hybrid DFT (HSE06) gives isolated sulfur adatom on an unsupported 2H-WS₂ monolayer (remark: not checked against measurements) a formation energy of the neutral defect relative to α-S of 1.31 eV, an energy of formation when neutral, tungsten-rich environment of 2.68 eV and an energy of formation when neutral, sulfur-rich environment of 1.31 eV.

r2SCAN+rVV10 gives P_Se in free-standing monolayer 2H-WSe₂ (remark: a lower bound, as the guest's own compounds aren't counted; not checked against measurements) an E_f(q=0) under W-rich conditions with black P as the P reference of 0.69 eV and an E_f(q=0) under Se-rich conditions with black P as the P reference of 1.50 eV.

rev-vdW-DF2 gives Ru_Mo+V_S defect complex in free-standing 2H-MoS₂ single layer (remark: not checked against measurements) a formation energy when neutral (from hcp Ru, bcc Mo and α-S) of 4.23 eV.